Calculated properties

TlTaO3 (C2/m)
functional: r²SCAN
average electron effective mass: 0.91 m₀

ordered AgZn2Ga0.125Al0.875O4 (I-42m)
functional: r²SCANh
volume: 12 Å³ per atom

GaTi3N2 (P6_3/mmc), isolated Cu impurity
functional: r²SCAN
E_sol(Cu): 0.52 eV
E_sol(Cu) at the solubility limit: 0.52 eV
relaxation volume of the Cu solute: -0.4 Å³
change in heat of solution ΔH_sol on going from the elemental reference to saturation: 0.00 eV

CaReB4 (Cmmm)
functional: r²SCAN
G-modulus: 189 GPa
Young's modulus: 436 GPa

Ba3Sr4O7 (R-3m), neutral O vacancy
functional: r²SCAN
ΔM_tot per vacancy: 0.00 Bohr magnetons

Sc2Mo4Al3C3 (Cmcm)
functional: r²SCAN
G-modulus: 101 GPa
Young's modulus: 253 GPa

KLuZnSe3 (Cmcm)
functional: r²SCAN
volume: 27 Å³ per atom

SrY2F8 (C2/m)
functional: PBEsol, at the ground state's structure
estimated energy separation from the Ce³⁺ 5d state to the conduction band minimum: 1.13 eV

WCr2 (I4/mmm)
functional: r²SCAN
density: 11.85 g cm⁻³
signed distance to the hull of all other phases (positive above): 183 meV/atom
cohesive energy: 4.80 eV/atom
DOS at the Fermi level: 0.25 per eV per atom

ordered Mg0.5Cd0.5Te0.5S0.5 (P3m1)
functional: py-sc-fermi, on r²SCAN's energies with HSE06's band edges
log10 valence-band hole density (cm⁻³, T = 300 K): 18.2

Mg8NiAl15O32 (R-3m)
functional: r²SCAN
remark: the magnetic order is undecided
net magnetization: 0.0 μB/atom

Y4AsSe3 (I4/mmm)
functional: r²SCAN
elongation of the Wulff shape: 1
flatness of the equilibrium crystal shape: 1.04
mean specific surface energy of the Wulff polyhedron: 0.62 J/m²
formation energy of a 5 nm nanoparticle: -1.863 eV/atom
Wadell sphericity of the Wulff polyhedron: 0.81
{001} Wulff area fraction: 34.1 %

Y2InSn3 (Amm2), (113)-oriented surface
functional: r²SCAN
surface energy: 0.8 J/m²

Ca2PdAg (P4/mmm), (102)-oriented surface
functional: r²SCAN
WF: 2.8 eV

CaGe(BO3)2 (R-3)
functional: HSE06 with spin-orbit coupling where it matters, over all directions
average electron effective mass: 1.26 m₀

Pd8Ga2P (C2/m), (201) surface
functional: RPBE
RPBE adsorption energy of H: -0.12 eV
adsorption energy of OH calculated with the RPBE functional: 0.48 eV
energy of adsorption of H minus that of OH using the Hammer–Hansen–Nørskov revised PBE (RPBE) functional: -0.60 eV

Li2BaSiS4 (I-42m), (001)-oriented surface
functional: r²SCAN
surface energy: 0.6 J/m²

Cs2AuBr5 (I4mm)
functional: r²SCAN+rVV10
density: 4.82 g cm⁻³
signed distance to the hull of all other phases (positive above): 18 meV/atom
cohesive energy: 2.76 eV/atom

NaTbP2S6 (P-1)
functional: an optimally tuned hybrid
remark: 4f levels left out
calculated energy gap: 4.2 eV

Cu2ZnSnSe2S2 (Fmm2), interstitial P atom
functional: the study of a defect (r²SCAN, against HSE06's band edges)
defect formation enthalpy at mid-gap EF under the growth conditions most favourable to the defect: 2.43 eV
interstitial E_f at EF = Eg/2 (elemental chemical potential): 2.30 eV

AgHg2GaSe4 (I-42m)
functional: HSE06+D3
calculated smallest direct gap: 0.65 eV
calculated Eg^SOC: 0.56 eV
density: 7.14 g cm⁻³
signed distance to the hull of all other phases (positive above): 3 meV/atom

CuGaTeS (I2_12_12_1)
functional: r²SCAN+rVV10
E_form: -0.5 eV/atom

inverse spinel nickel gallium oxide (Imma), (001)-oriented surface
functional: r²SCAN+U
H adsorption energy at an anion site: 0.28 eV

Cd3BeS4 (P-43m)
functional: r²SCAN+rVV10
calculated smallest direct gap: 2.19 eV

RbNa2Ag3P2 (R-3m)
functional: HSE06
calculated energy gap: 1.1 eV

Mn4FeGa (Cmmm), elements: metals
functional: r²SCAN
formation energy of the most stable exchange antisite pair: 0.12 eV

Ba2PbSb2O8 (R-3m), (10-11) surface
functional: r²SCAN
remark: perhaps lowered by a distortion
surface energy: 0.7 J/m²

ordered Hf0.5Ti0.5C (R-3m)
functional: r²SCAN
resistivity–mean free path product: 25.1 10⁻¹⁶ Ω m²
best-axis resistivity scaling figure of merit ρ0 × λ: 23.4 10⁻¹⁶ Ω m²
ρ × λ (worst-case axis): 26.0 10⁻¹⁶ Ω m²
current spin polarisation (positive for majority spin): 0.00 %

ErBiO3 (R3c), (11-20)-oriented surface
functional: r²SCAN+rVV10
surface energy: 1.1 J/m²

SrAuGa6 (P4/mmm)
functional: r²SCAN
calculated energy gap: 0.0 eV

Sr3AgSn2 (Pnma), neutral missing Sr atom, Sr-rich growth conditions
functional: r²SCAN
energy of formation: 2.8 eV

Zr5CuIn3 (P-62m)
functional: PBEsol
net magnetization: 0.0 μB/atom